Computed values

compound  space group  system  method  remark  result
C3H4I2O2  No. 14  at 0.5 GPa  HSE06+D3  -  calculated minimum direct energy gap 3.876 eV
FePt6Ag  No. 139  -  MACE-MPA-0 (machine-learned potential)  -  ΔHf -0.06 eV per atom
Ba2AlNbO6  No. 225  under biaxial strain of -1% in the (111) plane  LAK  doubtful: the result may have an error that comes from the set-up or the analysis  electron effective mass 1.09 m_e
VPtS3Se  No. 156  opposite spins on successive (10-10) layers  M06-SX  -  calculated band gap Eg 0.00 eV
Mn2RuAuSb2  P-4m2  +3% uniaxial strain along [110], other dimensions held  PBEsol+SOC  -  density of electronic states g(E) within roughly 0.2 eV on either side of the Fermi level 0.538 states/eV per atom; highest spin magnetic moment among all atomic sites 3.630 Bohr magnetons; maximum absolute m_orb over all atomic sites 0.070 Bohr magnetons
Fe3Pd3Mn2  No. 47  (001) biaxial strain, ε∥ = +1.6%, ε⊥ = 0  PBEsol  not the ground state  density of electronic states g(E) within roughly 0.2 eV on either side of the Fermi level 1.057 states/eV per atom; spin polarisation near the Fermi level -59.38 %; highest spin magnetic moment among all atomic sites 3.569 Bohr magnetons; E(ε) − E(0) 6.950 meV/atom; mean in-plane stress (negative in compression) 5.038 GPa
Ruddlesden-Popper Sr2TiO4  I4/mmm  +3% shear strain between [110] and [001]  rigid-ion Morse (force field)  -  E(ε) − E(0) 1.893 meV/atom; shear stress 1.470 GPa
C14 NbCo2  -  -  BEEF-vdW  -  density of electronic states g(E) within roughly 0.4 eV on either side of the Fermi level 1.584 states/eV per atom; spin polarisation near the Fermi level -12.53 %; highest spin magnetic moment among all atomic sites 1.109 Bohr magnetons
Hf3Zr3CoBi2  No. 189  -  TPSS  -  density of electronic states g(E) within roughly 0.2 eV on either side of the Fermi level 0.756 states/eV per atom
RuIrCu2Al2  No. 42  -  r²SCAN+SOC  -  density of electronic states g(E) within roughly 0.2 eV on either side of the Fermi level 0.489 states/eV per atom
BaRhCoSn2  P4/nmm  -  SevenNet-l3i5 (machine-learned potential)  -  elastic stiffness coefficient c44 20.14 GPa; Hill-averaged Poisson ratio 0.392; longitudinal wave velocity of the polycrystalline aggregate 3.669 km s⁻¹; vt (polycrystal) 1.548 km s⁻¹; θD from elastic constants 183.9 K
Al2GeTe  No. 122  at 4 GPa  SCAN0  -  calculated band gap Eg 2.23 eV
NiCu4Al2  No. 166  -  SevenNet-0 (machine-learned potential)  -  VRH shear modulus G 40.20 GPa; Hill Young's modulus EH 107.9 GPa; elastic stiffness coefficient c11 164.1 GPa; elastic stiffness coefficient c12 86.60 GPa; elastic stiffness coefficient c13 75.09 GPa; elastic stiffness coefficient c33 232.4 GPa
InGa6As5Bi2  No. 44  -  MS1  -  density of electronic states g(E) within roughly 0.4 eV on either side of the Fermi level 0.080 states/eV per atom
NbGe  No. 71  -  r²SCAN  -  B0 156 GPa
LaMn2Si2C  No. 123  NM calculation  BLYP  -  V/N 14.8 Å^3/atom